DFT results

Task: estimate the r2SCAN with a full core hole result for an O atom (of a hydroxyl; neighbours Ga at 1.89 Å (which has 5 O), In at 2.27 Å (6 O), Ga at 2.31 Å (5 O); H at 1.002 Å; 1.0 Å from the defect) at interstitial H (charge +1; as a hydroxyl; nearest metals Ga at 2.5 Å, Ga at 2.6 Å, Ga at 2.7 Å, In at 2.8 Å and Zn at 2.8 Å) in amorphous InGaZnO4 (cooled at 270 K/ps) (remark: such values missed their lab check; a learned potential made the glass).
Answer: ΔE$_{onset}$ (O K-edge XAS, relative to the same atom without the defect) 1.57 eV and shift in the center of gravity of the O K-edge absorption relative to the same atom without the defect 0.83 eV

Task: estimate the LAK with a full core hole on r2SCAN geometries result for an O atom (neighbours Ga at 1.83 Å (which has 4 O), Ga at 1.90 Å (3 O), Zn at 1.99 Å (4 O); 3.01 Å from the defect) at an O vacancy (charge 0; the missing O was bonded to 2 Ga and 1 Zn; nearest metals Ga at 1.6 Å, Ga at 1.8 Å, Zn at 2.5 Å, Ga at 3.0 Å and Ga at 3.3 Å) in amorphous gallium zinc oxide with an atomic Ga:Zn ratio of 5:1 (remark: such values missed their lab check; a learned potential made the glass).
Answer: ΔE$_{onset}$ (O K-edge XAS, relative to the same atom without the defect) -0.60 eV and shift in the center of gravity of the O K-edge absorption relative to the same atom without the defect 0.06 eV

Q: What does r2SCAN with half a core hole give for an O atom (neighbours Ga at 1.83 Å (which has 4 O), Ga at 1.86 Å (3 O), In at 2.21 Å (6 O); 2.3 Å from the defect) at an O vacancy (charge 0; the missing O was bonded to 3 Ga; nearest metals Ga at 1.6 Å, Ga at 1.7 Å, Ga at 2.4 Å, Ga at 2.8 Å and Ga at 3.2 Å) in amorphous In-Ga-Zn oxide (In:Ga:Zn = 1:4:1) (remark: such values missed their lab check; a learned potential made the glass)?
A: The ΔE$_{onset}$ (O K-edge XAS, relative to the same atom without the defect) is -0.36 eV and the shift in the center of gravity of the O K-edge absorption relative to the same atom without the defect is -0.41 eV.

Task: estimate the r2SCAN with a full core hole result for an O atom (neighbours Ga at 1.84 Å (which has 4 O), Zn at 1.89 Å (4 O), Ga at 1.90 Å (4 O); 2.04 Å from the defect) at an O vacancy (charge +2; the missing O was bonded to 1 Ga and 2 Zn; nearest metals Zn at 1.9 Å, Ga at 2.2 Å, Zn at 2.6 Å, Ga at 3.2 Å and Ga at 3.9 Å) in amorphous gallium zinc oxide with an atomic Ga:Zn ratio of 1:2 (remark: such values missed their lab check; a learned potential made the glass; includes a lasting rearrangement of the glass).
Answer: ΔE$_{onset}$ (O K-edge XAS, relative to the same atom without the defect) 0.87 eV and shift in the center of gravity of the O K-edge absorption relative to the same atom without the defect 0.08 eV

Q: What does LAK with a full core hole on r2SCAN geometries give for an O atom (of a hydroxyl; neighbours Ga at 1.99 Å (which has 5 O), In at 2.25 Å (6 O), In at 2.28 Å (6 O); H at 1.008 Å; 1.01 Å from the defect) at interstitial H (charge +1; as a hydroxyl; nearest metals In at 2.6 Å, In at 2.6 Å, Ga at 2.6 Å, Ga at 2.7 Å and In at 3.0 Å) in In-Ga-Zn oxide (amorphous, 3:2:1 metal atomic ratio) (remark: such values missed their lab check; a learned potential made the glass)?
A: The ΔE$_{onset}$ (O K-edge XAS, relative to the same atom without the defect) is 2.03 eV and the shift in the center of gravity of the O K-edge absorption relative to the same atom without the defect is 0.98 eV.